We ran PBE0-D3(BJ)/SMD//B3LYP-D4 on the aqueous Y(OH)2(H2O)-OY(OH)2(H2O) + HF reaction (Y–O cleavage, Y2O3 cluster model) (1 M etchant, 3 more waters treated explicitly, bond from the metal to the incoming group forms first) (remark: this method missed its lab check; the metal has fewer neighbors than in many solids, so may react far more easily than its film; the metal may hold too few waters; ωB97M-V's barriers on metals are below measured ones; forms with a further bridge, which can be much lower, were left out) and found that its Gibbs free energy barrier at 25 °C (largest rise from the reactants or any preceding minimum) is 27.8 kJ mol⁻¹ and its log10 of the reaction rate per bond in 1/s from the Eyring equation at 25 °C with 1 M etchant is 7.9. When gaseous Ti(NMe2)3(dmp) (dmp: 3-dimethylaminopropyl) is calculated with PBE0-D3(BJ), the molecular dipole is 2.56 D, the energy of the highest-lying occupied molecular orbital is -5.22 eV, the calculated HOMO–LUMO gap is 4.90 eV, the zero-point energy (ZPE) is 1083.9 kJ mol⁻¹, the S°(298 K) is 646 J/(mol K) and the strongest infrared absorption peak, harmonic wavenumber is 2954 1/cm. We ran r²SCAN+rVV10 on Ge-alloyed polar Pca2₁ Hf0.5Zr0.5O2 with Ge on 6.25% of cation sites ((111) film, biaxial strain ε = 0%, one Hf15Zr15Ge2O64 quasirandom cell, lowest-lying unconstrained +P to −P path found, 32 f.u.) (remark: not checked against measurements; the saddle is unconfirmed) and found that its ΔE_sw (switching barrier) is 16.4 meV per formula unit. We ran DFT (LDA) on antipolar orthorhombic (Pbca) ZrO2 co-doped with 12.5 cat.% Y and 6.25 cat.% Mo (relaxed lattice parameters and positions (zero stress), one Zr26Y4Mo2O64 SQS, no configurational averaging) (remark: not checked against measurements) and found that its total energy difference with respect to the polar Pca2_1 polymorph is -6.4 meV per formula unit. When the reaction [C4H10O3Si]H* + MoO2Cl2 → [C4H10O3Si]MoOCl2(OH)* at a full inhibitor layer of butyltrihydroxysilane (bound by Si(nBu)(OH)3 → SiC4H11O3* + ½ H2; 5.6 per nm²), less one molecule per cell, on TiN(100) (clean surface) (10 Pa gas pressure, 1.78 nm² cell) is calculated with transition-state theory on rev-vdW-DF2//r²SCAN+rVV10 (remark: not checked against measurements; from a constrained structure, not a true saddle; the product can fall back, so it assumes a further step that takes 1 s; the rate leaves out the wait in a deeper state, so may be far too fast; the top may be a constrained point on the way into the layer; with estimated vibrations), the log10 of the net rate per site in s⁻¹ at 250 °C, ignoring competing reactions is -4.1, the log10 of the net rate per site in s⁻¹ at 400 °C, ignoring competing reactions is -6.3 and the log10 of the net rate per site in s⁻¹ at 550 °C, ignoring competing reactions is -7.7. When one NO molecule in a-C:H with a hydrogen content of 36 at.% (simulation cell C96H54) (one cell's permeation bottleneck, inside a ring of 17 C, center 1.46 Å from the nearest original glass atom position, tightest contact 1.98 Å from N to H) is calculated with transition-state theory on r²SCAN+rVV10 (remark: not checked against measurements; the glass is a bond-switching model; the search can miss sites where the gas takes an electron or reacts; may hold only below about 10^5 Pa; a lower path may be missing; uncertain by an order of magnitude or more; a real film may be far more permeable), the log10 permeability coefficient (mol m⁻¹ s⁻¹ Pa⁻¹) for that cell at 25 °C, dilute gas is -40.0. When the removal of one surface atom as HfCl4(g) on rearranged form of bare monoclinic HfO2(001), after adsorbing 5.7 HCl per nm² (1.05 nm² cell) is calculated with HSE06//r²SCAN+rVV10 (remark: not checked against measurements; a rebuilt layer, which a real surface needn't reach; an upper bound), the E_removal (easiest site found, any ligands from the surface) is 2.65 eV. When As_O in quartz (SiO2) (#154) is calculated with r²SCAN with HSE06 band edges (remark: this method missed its lab check), the q_min (lowest stable charge state) is -1 e. When the BH2Cl/Rh(111) adsorption system is calculated with optB88-vdW//rev-vdW-DF2 (remark: the same calculation in rev-vdW-DF2 missed its lab check on binding energies; some starts fell apart, so it may be short-lived), the harmonic Gibbs free energy of adsorption at 10 Pa and 200 °C is -0.90 eV, the harmonic Gibbs free energy of adsorption at 10 Pa and 300 °C is -0.65 eV and the harmonic Gibbs free energy of adsorption at 10 Pa and 400 °C is -0.40 eV. We ran r²SCAN+rVV10 on rock salt AlN with Sc on 45.8% of the cation sites (stress-free, one quasi-random Al26Sc22N48 cell) and found that its ECN(Al) is 5.8, its average first-shell bond length of Al is 2.088 angstrom, its ECN(Sc) is 5.9, its average first-shell bond length of Sc is 2.175 angstrom, its ECN(N) is 5.8 and its average first-shell bond length of N is 2.124 angstrom. We ran ωB97M-V/SMD//B3LYP-D4 on the reaction of the HF2⁻ anion with Si(CH3)(OH)2–NHSiH3 (model compound for SiCN) that cleaves the Si–N linkage in water (associative pathway, 3 additional explicit waters, etchant concentration 1 mol/L) (remark: this method missed its lab check; the change with temperature is unreliable; ωB97M-V's Si-N barriers are far below those from measured etch rates) and found that its Gibbs free energy barrier at 80 °C (largest rise from the reactants or any preceding minimum) is 73.8 kJ mol⁻¹ and its log10 of the reaction rate per bond in 1/s from the Eyring equation at 80 °C with 1 M etchant is 1.9. When hexagonal close-packed Ti is calculated with r²SCAN (VASP) (remark: not checked against measurements; the lattice has imaginary phonons at 295 K in one or more functionals), the ballistic conductance per unit area across the (0001) plane is 0.674 ×10¹⁵ S/m², the ballistic conductance per unit area across the (10-10) plane is 0.586 ×10¹⁵ S/m², the ballistic conductance per unit area across the (11-20) plane is 0.601 ×10¹⁵ S/m², the ballistic conductance per unit area across the (10-11) plane is 0.611 ×10¹⁵ S/m² and the average Sharvin conductance per unit area over all plane orientations is 0.622 ×10¹⁵ S/m². When an O atom (bonded to 3 Ga and 1 Zn; 2.85 Å from the defect) at interstitial H (charge -1; as H on metal; nearest metals Ga at 1.6 Å, Zn at 1.8 Å, Ga at 3.0 Å, Ga at 3.3 Å and Zn at 3.4 Å) in amorphous oxide with a metal composition of In:Ga:Zn = 1:3:2 is calculated with DFT-r2SCAN (remark: not checked against measurements; a learned potential made the glass; usually not the lowest form at this charge; without the cell's charged background, about 0.2 eV higher per unit of positive charge; with the core hole its sign may differ), the O 1s XPS binding energy shift (initial-state approximation) referenced to the mean of all O sites in the defect-free film is 0.22 eV and the initial-state O 1s core-level binding energy shift relative to the same atom in the defect-free structure is 0.05 eV. We ran ωB97M-V//ωB97X-D3(BJ) on the gas-phase dissociation As(NH2)3⁺ → As(NH2)2 + NH2⁺ (remark: not checked against measurements) and found that its reaction energy for dissociation at 0 K is 5.99 eV. We ran rev-vdW-DF2 on the surface reaction CH2CH* + O* ⟶ C2H2* + OH* on the Ru(10-15) slab (remark: not checked against measurements) and found that its reaction energy at infinite separation of the adsorbed species is -0.22 eV. We ran DFT-r2SCAN on Ir on Ta's site in amorphous Ta36Si14N50 (mean over sites) (remark: not checked against measurements; a learned potential made the glass; some hops differ from the host atom's; only 1 site gave a value; sites were chosen for an easy hop of the host's atom) and found that its energy gained on bringing a Ta vacancy from far away to a neighbouring site is 0.07 eV. When a full inhibitor layer of phenol (bound by phenol → C6H5O* + ½ H2) on clean (110) surface of molybdenum (in-plane cell area 1.54 nm², areal density of 2.6 molecules/nm²) is calculated with optB88-vdW//r²SCAN+rVV10 (remark: r2SCAN+rVV10 missed its lab check on layers' densities and losses), the mean reaction energy, ΔE_rxn, per molecule is -2.97 eV and the energy change on re-adsorption of the most loosely bound inhibitor molecule is -2.60 eV. When P21/c Hf0.5Zr0.5O2 with 3.12% of the cations replaced by Lu and 3.12% by Ta (relaxed lattice parameters and positions (zero stress), one Hf15Zr15LuTaO64 SQS, no configurational averaging) is calculated with HSE06 on r²SCAN+rVV10 geometries (remark: not checked against measurements), the total energy difference with respect to the polar Pca2_1 polymorph is -63.1 meV per formula unit. We ran PBEsol + defect scattering theory on Cl_Ni in AlNi (#221) (remark: not checked against measurements) and found that its residual resistivity per atomic percent in the dilute limit is 14.8 μΩ cm per at.%. We ran DFT-r2SCAN on an H atom (of a hydroxyl; nearest O at 0.981 and 1.74 Å; its O has Zn at 1.97 Å (which has 4 O), In at 2.19 Å (5 O), In at 2.43 Å (4 O)) at interstitial H (charge -1; as a hydroxyl; nearest metals Zn at 2.4 Å, In at 2.5 Å, In at 2.5 Å, In at 2.6 Å and Ga at 2.9 Å) in amorphous InGaZnO4 of low density (5.53 g/cm³) (remark: such values missed their lab check, which had only other elements; a learned potential made the glass; it may ionize in a larger cell; metals trap two of the electrons, and in HSE06 such forms are almost never as stable as charge +1) and found that its C_Q(²H) is 0.241 MHz and its electric field gradient asymmetry parameter is 0.09. We ran RPBE//rev-vdW-DF2 on the reaction NbH3Cp2(g) + 8 SiH3Cl(g) → NbSi2(s) + 2 cyclo[CH(SiH3)CHCHCHCH](g) + 4 SiCl2(g) + 21/2 H2(g) (remark: this method missed its lab check, putting depositions too far uphill) and found that its reaction energy (electronic) is 4.65 eV, its ΔG_rxn (200 °C, each gas at 1 bar) is -0.31 eV, its ΔG_rxn (300 °C, each gas at 1 bar) is -1.24 eV and its ΔG_rxn (400 °C, each gas at 1 bar) is -2.17 eV. We ran r²SCAN-D4//ωB97X-D3(BJ) on the gas-phase oxidative addition IrCp(CO) + SiH2Cl2 → IrH(SiHCl2)Cp(CO) (remark: the same calculation in ωB97M-V missed its lab check on activation energies; strong spin-orbit coupling is left out) and found that its enthalpy of activation at 298 K (triplet pathway, from separated reactants) is -12.8 kJ mol⁻¹. We ran DFT-r2SCAN on the O-site F dopant in amorphous InGaZnO (In/Ga/Zn = 3/1/2) (at an O site with original In–O bond lengths of 2.07, 2.13 and 2.15 Å) (remark: a learned potential made the glass; not checked against measurements; one site in one model) and found that its energy of the oxygen vacancy filling reaction with half a molecule of F2 (defect charge 0 unfilled and +1 filled, Fermi level at the conduction band minimum, negative if favoured) is -5.52 eV and its energy of the oxygen vacancy filling reaction with half a molecule of F2 (defect charge +2 unfilled and +1 filled, Fermi level at the conduction band minimum, negative if favoured) is -4.20 eV. When a Ti atom (in C4H13N2OTi; bonded to 2 N and O, and to 2 O of the surface) of the adsorbed product of the step O-Ti(NMe2)3* + H2O → O-Ti(NMe2)2(OH)* + HNMe2 (earlier: Ti(NMe2)4 binds at O-H and loses NMe2 as HNMe2) on hydroxylated anatase TiO2(001), with 4.7 terminal OH per nm² (coverage 0.78 per nm²) is calculated with HSE06 ΔSCF on r²SCAN+rVV10 geometries (remark: its lab check passed, but had no case like this; the real surface's full reconstruction is left out; its calibration, in a metal, may not carry over; the product may have lower forms; less sure for a transition metal in a compound), the Ti 2p3/2 binding energy (referenced to the vacuum level of the adsorbate-free surface, calibrated to one measured line) is 461.75 eV. When NH3* + O* → NH2* + OH* on the Mo/N-terminated β-Mo2N(001) surface is calculated with RPBE//rev-vdW-DF2 (remark: the program warned about an electronic state; a lower minimum lies just before the saddle), the E_TS − E_IS, with the reactants adsorbed separately as the initial state is 0.22 eV. When H3PO4-promoted Si–N hydrolysis of the silicon nitride model cluster Si(NH2)3-NHSiH3 in water (with 3 extra explicit solvent waters and 1 molar etchant, a second alternative (associative) to the lowest-lying pathway found) is calculated with PBE0-D3(BJ)/SMD//B3LYP-D4 (remark: this method missed its lab check; ωB97M-V's Si-N barriers are far below those from measured etch rates), the Gibbs free energy barrier at 25 °C (largest rise from the reactants or any preceding minimum) is 73.9 kJ mol⁻¹. We ran ωB97X-D3(BJ) on the gas-phase protolysis Mo(CH2CHCH2)Cp(CO)2 + HI → Mo(CH2CHCH2)I(CO)2 + CpH and found that its length of the reacting Mo–C bond in the first reactant is 2.29 angstrom, its Mayer's bond order for the reacting molybdenum-carbon bond in the first-listed reactant is 1.94, its Hirshfeld charge of Mo in the first reactant is 0.38 e, its separation between the H and I atoms of the second reactant's reacting bond is 1.61 angstrom and its Mayer bond order of the reacting H-I bond in the second reactant is 0.99. When the breakup of the free negative ion Si(SiH3)F2⁻ into Si(SiH3)F and F⁻ fragments is calculated with ωB97M-V//ωB97X-D3(BJ) (remark: not checked against measurements), the reaction energy for dissociation at 0 K is 3.99 eV. When adsorbed layer of N atoms on Ni(111) (in-plane cell area 0.85 nm²) is calculated with optB88-vdW//rev-vdW-DF2 (remark: not checked against measurements; at best metastable in rev-vdW-DF2; lies above a mixture of thinner and denser layers in rev-vdW-DF2), the mean energy of formation per adsorbate from N2(g) at 16.5 per nm² is 1.12 eV. When HCl* + O* → OH* + Cl* on Cu(111) is calculated with rev-vdW-DF2 (remark: not checked against measurements), the reaction energy at infinite separation of the adsorbed species is -1.69 eV. We ran r²SCAN on r²SCAN+rVV10 geometries on an unsupported (011) nanosheet comprising 6 cationic layers of m-ZrO2 (P21/c) (bare surfaces) (remark: not checked against measurements) and found that its γ_surf (mean of both faces) is 1.58 J m-2, its ΔE vs. bulk monoclinic (P21/c) is 625.0 meV per cation and its abs(E_vac(top face) − E_vac(bottom face)) is 0.00 eV. When the reaction Sc* + F* + C2H6(g) → Sc(C2H5)* + HF(g) at a top Sc atom (originally bonded to 5 F) on ScF3(100) at its fivefold site (surface area of 1.62 nm² per cell) is calculated with HSE06-D3(BJ)//r²SCAN+rVV10 (remark: not checked against measurements), the ΔE of ligand uptake is 2.89 eV.